DFT results

w-CoO(0001) with a bridging OH density of 5.7 × 10¹⁴ cm⁻² (Co native oxide model), reaction OH* + BuSH → SBu* + H2O (BuSH = butanethiol), in-plane cell area 1.40 nm² | rev-vdW-DF2//r2SCAN+rVV10 (remark: r2SCAN+rVV10 missed its lab check on barriers; this method nearly closes the oxide's gap) | transition-state energy (relative to the separated reactants): -0.95 eV
Ru(PF3) on P/Ru(0001) at an P precoverage of 5.9 atoms/nm², slab cell with a surface area of 1.02 nm² | rev-vdW-DF2 (remark: this method missed its lab check on clean surfaces; the surface itself rearranges; a bond is so stretched that an adsorbate may be little more than its pieces; a ligand is bound by another atom than usual) | change in adsorption energy from the clean surface (positive if weaker): -0.83 eV
amorphous SiO2 with 4.1 OH per nm², Si atom (in Cl3Si2; bonded to 3 Cl and Si) of the adsorbed product of the step O-H* + (O)2Si(SiCl3)Cl* → (O)3Si(SiCl3)* + HCl (earlier: Si2Cl6 binds at O-H and loses Cl as HCl, then the grafted group loses Cl as HCl to another O-H; SiCl3 = trichlorosilyl), coverage 0.69 per nm² | r2SCAN ΔSCF on r2SCAN+rVV10 geometries (remark: not checked against measurements; one small patch, and a learned potential made the glass; the surface is metastable, as it has a lower form; the product may have lower forms) | core-level Si 2p3/2 binding-energy shift (relative to Si bonded to 3 Cl and Si in gaseous Si2Cl6): -0.63 eV | initial-state part of the Si 2p3/2 shift (relative to Si bonded to 3 Cl and Si in gaseous Si2Cl6): -0.21 eV | final-state (screening) part of the Si 2p3/2 shift (relative to Si bonded to 3 Cl and Si in gaseous Si2Cl6): -0.42 eV
gas-phase reaction BCl2(NHtBu) → BCl2(NH2) + Me2C=CH2 | PBE0-D3(BJ) (remark: not checked against measurements) | reaction enthalpy at 298 K: 68.9 kJ/mol | reaction entropy at 298 K and 1 bar: 180 J/(mol K)
the gas-phase dissociative ionization e⁻ + Ni(NH2)2 → Ni(NH2) + NH2⁺ + 2 e⁻ | ωB97M-V//ωB97X-D3(BJ) (remark: not checked against measurements) | thermochemical threshold energy at 0 K: 14.40 eV
Si(001)-2x1:H, reaction SnH4(g) + H* → SnH3* + H2(g) (exchange with a surface group; the two bonds swap partners) at a surface Ge atom next to Si, in-plane supercell area 2.36 nm² | transition-state theory on RPBE//r2SCAN+rVV10 (remark: not checked against measurements) | log10 of the rate of crossing the barrier in s⁻¹ (from the gas at 1 Torr, per free site, 400 °C): -11.8 | log10 of the rate of crossing the barrier in s⁻¹ (from the gas at 1 Torr, per free site, 600 °C): -8.3 | log10 of the rate of crossing the barrier in s⁻¹ (from the gas at 1 Torr, per free site, 800 °C): -6.1 | log10 of the rate of crossing the barrier in s⁻¹ (from the gas at 1 Torr, per free site, 1000 °C): -4.6
bixbyite indium oxide in Ia-3, substitutional F impurity at the O site, ground-state configuration in each charge state | DD-r2SCAN (remark: not checked against measurements) | lowest principal value of the elastic dipole (positive if it expands the crystal) (charge +1, Fermi level at the valence band top): 1.2 eV | middle principal value of the elastic dipole (positive if it expands the crystal) (charge +1, Fermi level at the valence band top): 2.2 eV | highest principal value of the elastic dipole (positive if it expands the crystal) (charge +1, Fermi level at the valence band top): 3.1 eV
MgSiO3 with an amorphous structure, reaction Si-O + HF → Si-F + H-O of one molecule with one Si-O bond, for a representative 1.61 Å bond between the Si under attack (bound to 4 O) and the leaving-group O (bound to 2 Si and 1 Mg, at 126° and 130° to the bond) | transition-state theory on r2SCAN+rVV10 (remark: not checked against measurements; a learned potential made the glass; other bonds change too; includes the molecule's move from another atom, where it may react more easily; the attacked bond doesn't fully break; a higher saddle may lie on the way; no tunnelling or back reaction) | log10 of the prefactor in s⁻¹ (including the zero-point term, 25 °C): 12.3 | log10 of the prefactor in s⁻¹ (including the zero-point term, 400 °C): 12.9 | log10 of the prefactor in s⁻¹ (including the zero-point term, 900 °C): 13.1
In-Ga-Zn oxide (amorphous, 5:1:6 metal atomic ratio), O atom (of a hydroxyl; neighbours Zn at 2.10 Å (which has 4 O), In at 2.25 Å (6 O), In at 2.32 Å (6 O); H at 0.973 Å; 0.97 Å from the defect) at interstitial H (charge +1; as a hydroxyl; nearest metals Zn at 2.3 Å, Zn at 2.5 Å, In at 2.5 Å, In at 2.7 Å and In at 2.9 Å) | HSE06 on r2SCAN geometries (remark: such values missed their lab check; a learned potential made the glass) | quadrupole coupling C_Q of ¹⁷O: -6.33 MHz | field-gradient asymmetry η: 0.32
wz-GaN:Ca,Hf with 16.7% Ca and 16.7% Hf as percentages of all cation sites, (0001) film, in-plane biaxial strain -2%, a single quasi-random Ga32Ca8Hf8N48 configuration | GGA-PBEsol (remark: not checked against measurements) | static permittivity perpendicular to c (at fixed strain): 11.41 | static permittivity along c (at fixed strain): 13.25
elementary step CH2CHO* + * → CH2CH* + O* on Mo(110) | rev-vdW-DF2 (remark: not checked against measurements) | reaction energy (each species adsorbed separately): -1.64 eV
[Fe(C6H5O7)(H2O)3]⁰(aq), octahedral, sextet, ligand bound by 1 alcohol O and 2 carboxyl O, protonated at carboxyl O; ligand, in any protonation state: citrate | ωB97M-V/SMD//B3LYP-D4 with no outer waters | intrinsic atomic orbital charge on Fe: 1.90 e | intrinsic atomic orbital charge on the citrate ligand: -2.23 e | mean intrinsic atomic orbital charge per water ligand: 0.11 e | intrinsic atomic orbital charge on the most positive H: 0.445 e | spin population on Fe: 4.30